Computed values

[PBE] HgTe (F-43m), (110) surface, 9.4 Å film: calculated direct band gap = 0.661 eV [measured: bulk HgTe (zincblende, F-43m): band gap 0.0 eV (298 K, zero-gap, direct)]
[LDA] BaAu2 intermetallic (P6/mmm, #191), (11-20) surface plane, 9.6 Å thick (remark: doubtful): density of electronic states g(E) within roughly 0.2 eV on either side of the Fermi level = 0.288 states/eV per atom
[PBE] Zn2SO (Cm, #8), (0 1 0) surface plane, 10.4 Å thick: conduction band minimum below the vacuum level = 4.14 eV
[PBEsol] ordered PbS0.6Te0.4 (R-3m, #166): calculated direct band gap = 0.352 eV
[PBEsol] Cu6Zn intermetallic (R-3m, #166), (11-20) surface plane, 3.8 Å thick: average nearest-neighbor distance ⟨dNN⟩ = 2.432 angstrom, film thickness measured between the outermost atomic centers = 2.661 angstrom, min. internuclear distance = 2.375 angstrom
[PBE] tricobalt tetraoxide (I41/amd, #141), Mn(Co) defect (4-fold site), 1 out of 12 (remark: doubtful: the cells may be in different spin or electronic states, so their differences needn't come from the stated change): lattice constant a = 5.746 angstrom, lattice parameter c = 8.128 angstrom, ⟨d⟩ from the doped site to its 4 NNs = 1.969 angstrom, change in average atomic volume = 3.529 %
[PBEsol] cadmium zinc oxide CdZn2O3 (Imm2, #44), Cu(Zn) defect, 1 out of 10: substitutional energy = 2.56 eV
[LDA] Cu (Fm-3m), (111) surface, 10.5 Å film: density of electronic states g(E) within roughly 0.2 eV on either side of the Fermi level = 0.305 states/eV per atom
[PBEsol] Ag2NiSn intermetallic (Pmn21, #31), (1 0 0) surface plane, 4.6 Å thick: E_surf = 0.92 J/m^2
[PBE+D3(BJ)] TiSn2SSe5 (P3m1, #156), neutral S(Se) defect (site 4 of 5), periodic cell with 36 atoms: average nearest-neighbor outward relaxation at the defect site = -0.045 angstrom, largest displacement of a host atom = 0.050 angstrom
[MACE-MPA-0 (machine-learned potential)] In2Ga2PSb3 (Amm2): longitudinal sound velocity vl (polycrystalline) = 3.809 km s⁻¹, S-wave velocity of the polycrystalline material = 2.009 km s⁻¹, Debye temperature derived from elastic moduli = 214.2 K
[PBEsol] gallium(III) nitride, (10-10)-oriented slab, ~8 Å thick: lattice constant a = 3.181 angstrom, lattice parameter b = 5.184 angstrom, average nearest-neighbor distance ⟨dNN⟩ = 1.872 angstrom, thickness between the outermost atoms = 6.390 angstrom
[PBEsol+D3(BJ)] chalcopyrite AIS (I-42d, #122), (1 1 0) surface plane, 8.2 Å thick: VBM depth below vacuum = 5.88 eV
[PBEsol] Zr3N2 (R-3c), (0001) surface, 10.4 Å film: density of electronic states g(E) within roughly 0.2 eV on either side of the Fermi level = 0.750 states/eV per atom
[LDA] rutile titania (P42/mnm, #136), (1 0 1) surface plane, 5.0 Å thick: conduction band minimum below the vacuum level = 4.87 eV [measured: TiO2 (rutile, P42/mnm): electron affinity 4 eV (single crystal, vacuum-reduced n-type, derived using Au work function 4.9 eV, Au Schottky barrier height)]
[HSEsol] scandium mononitride, (001)-oriented slab, ~9 Å thick: calculated band gap = 1.01 eV